r²SCAN predicts that the (116) surface of MgPt4Ga in I4/mmm has an E_surf of 1.4 J/m2.
r²SCAN gives the (011̄5) Mg₂Ni₃Ga surface in R3̄m, #166 (NM calculation) an E_surf of 1.7 J/m2.
r2SCAN+rVV10 predicts that the (010) RaMgF₄ surface in Cmcm, #63 has an E_surf of 0.5 J/m2.
r²SCAN predicts that the (103̄) PrErS₃ surface in P2₁/m, #11 has an E_surf of 0.7 J/m2.
r²SCAN predicts that the (102) V₃W₂Re₂Os₂Al surface in I4/mmm, #139 has an E_surf of 3.5 J/m2.
r2SCAN+rVV10 gives the (110) AlMo₃Si₂ON₈H₃ surface in Cm, #8 (remark: may be polar) an E_surf of 3.0 J/m2.
r2SCAN+rVV10 predicts that the (110) Rb₃CrSe₄ surface in Pnma, #62 (remark: perhaps lowered by a distortion) has an E_surf of 0.3 J/m2.
r2SCAN+rVV10 gives the (011) surface of Tl3VO4 in Imm2 an E_surf of 0.4 J/m2.
r²SCAN predicts that the (111) LiScCuAl surface in F4̄3m, #216 has an E_surf of 1.4 J/m2.
r²SCAN predicts that the (001) Cs₂Pd₃Se₄ surface in Fmmm, #69 has an E_surf of 0.1 J/m2.
r²SCAN gives the (001) LiAlB₈ surface in Pmn2₁, #31 an E_surf of 2.4 J/m2.
r2SCAN+rVV10 predicts that the (101̄0) KBa₄Sr₃Bi₃Te₃ surface in R3, #146 has an E_surf of 0.6 J/m2.
r2SCAN+rVV10 predicts that the (100) BiZn₆InSn₄O₆ surface in Pm, #6 has an E_surf of 0.4 J/m2.
r²SCAN gives the (101) β-YF₃ surface an E_surf of 0.7 J/m2.
r²SCAN gives the (010) Pd₂IrTe₃ surface in Pnma, #62 (remark: perhaps lowered by a distortion) an E_surf of 0.5 J/m2.
r²SCAN predicts that the (211) surface of beta-brass (CuZn) in Pm-3m has an E_surf of 1.4 J/m2.
PBEsol gives the (100) surface of Nb3Ni2Si in Fd-3m (no spin) an E_surf of 2.8 J/m2.
r²SCAN predicts that the (10-2) surface of K7SrAl8O15N in P-1 has an E_surf of 1.2 J/m2.
r²SCAN predicts that the (011) Y₂Co₂BeSi surface in C2/m, #12 has an E_surf of 1.4 J/m2.
r²SCAN gives the (001) InBF₄ surface in Pnma, #62 an E_surf of 0.1 J/m2.
r2SCAN+rVV10 gives the (010) Ac₃Pb₄ surface in Cmcm, #63 an E_surf of 0.8 J/m2.
r²SCAN predicts that the (301) surface of AcSn3 in I4/mmm (remark: perhaps lowered by a distortion) has an E_surf of 0.6 J/m2.
r2SCAN+rVV10 gives the (103) BaSnO surface in P4/nmm, #129 (remark: perhaps lowered by a distortion) an E_surf of 0.4 J/m2.
r²SCAN predicts that the (310) Co₄ZnAl₃ surface in Im3̄m, #229 (NM calculation) has an E_surf of 2.9 J/m2.
r²SCAN predicts that the (112̄0) CaRh₃Ga₂ surface in P6/mmm, #191 has an E_surf of 1.6 J/m2.
r²SCAN gives the (110) SrLaAlGeO₆ surface in F4̄3m, #216 an E_surf of 1.6 J/m2.
r2SCAN+rVV10 predicts that the (111) Mg₂Sn₃Se₆S₂ surface in P2₁3, #198 has an E_surf of 0.4 J/m2.
r²SCAN gives the (010) EuB₂O₄ surface in Pccn, #56 an E_surf of 0.4 J/m2.
r2SCAN+rVV10 gives the (0001) Ti₂MoTe₂S₄ surface in R3̄m, #166 an E_surf of 0.2 J/m2.
r2SCAN+rVV10 predicts that the (101̄2) RbNbSeS surface in P6₃mc, #186 (remark: may be polar) has an E_surf of 0.9 J/m2.
r²SCAN predicts that the (0001) surface of LiRu in P-3m1 has an E_surf of 0.4 J/m2.
r2SCAN+rVV10 predicts that the (116) BeGeSb₂ surface in I4̄2d, #122 has an E_surf of 0.9 J/m2.